Computed values

| compound | symmetry | case | theory | result |
|---|---|---|---|---|
| Pd2Ge | Pnma | - | r2SCAN | total magnetic moment per atom 0.0 μB/atom |
| Y₆In₂O | Fm3̄m, cubic | - | PBEsol | atomic volume 24 Å^3/atom |
| Y(OH)S | P21/m | - | TASK | theoretical band gap 4.1 eV |
| InAlTe₃ | Cc, monoclinic | - | r2SCAN | ΔE_f -0.5 eV per atom |
| K₈As₂Te | R3̄m, rhombohedral | temperature: 600, bands: hse06, carriers: electrons, doping: 19 | phonons at Γ and the response to a field (r2SCAN+rVV10) | static dielectric constant ε_s (AMSET input) 9.2; effective polar-mode energy E_po 15 meV |
| LaVO₄ (lanthanum vanadate) | I4₁/a, tetragonal | - | r2SCAN+rVV10 | theoretical direct gap E_g^dir 3.61 eV |
| ordered Cd₀.₂₅Zn₀.₇₅S | P4̄3m, cubic | - | HSE06 | lattice thermal conductivity κ_a at 300 K (Boltzmann transport, HSE06 hybrid functional) 16.43 W m⁻¹ K⁻¹; lattice thermal conductivity along the b axis at 300 K from the Boltzmann transport equation with HSE06 16.43 W m⁻¹ K⁻¹; phonon thermal conductivity along c at 300 K from Boltzmann transport calculations with the HSE06 hybrid functional 16.43 W m⁻¹ K⁻¹; phonon mean free path at 50% cumulative lattice thermal conductivity at 300 K (BTE, HSE06) 256.6 nm; average lattice thermal conductivity without isotope scattering at 300 K from the Boltzmann transport equation using HSE06 17.28 W m⁻¹ K⁻¹; 4-phonon scattering normalised by total scattering for heat-transporting modes at 300 K (phonon Boltzmann equation, HSE06 hybrid DFT) 17.6 % |
| LiSrSb | Pnma, orthorhombic | - | optB86b-vdW | total magnetic moment per atom 0.0 μB/atom |
| Pr₂GeAs | Cmcm, orthorhombic | - | vdW-DF-cx | atomic volume 26 Å^3/atom |
| Ge₃As₂P | C2/m, monoclinic | - | r2SCAN+rVV10 | ΔE_f 0.0 eV per atom |
| ordered MgSe₀.₂S₀.₈ | I4/m, tetragonal | - | r2SCAN+rVV10 | ΔE_f -1.6 eV per atom |
| Sc2HfN2 | Immm | - | r2SCAN | shear modulus 110 GPa; Young's modulus 270 GPa |
| kesterite Ag₂ZnGeS₄ | - | - | ensemble Monte Carlo (on r2SCAN's valleys corrected by HSE06) | mean electron velocity over the first 50 nm of travel (E = 100 kV/cm) 2.35 10⁷ cm/s; electron drift velocity at 100 kV/cm 1.22 10⁷ cm/s |
| Sc2SnC | P63/mmc | - | r2SCAN | bulk modulus 101 GPa |
| Zr₃GaN(011) surface | Cmcm, orthorhombic | - | r2SCAN | specific surface energy 1.9 J/m^2 |
| Ag₆Zn₇ | I4/mmm, tetragonal | - | r2SCAN | shear modulus 27 GPa; Young's modulus 74 GPa |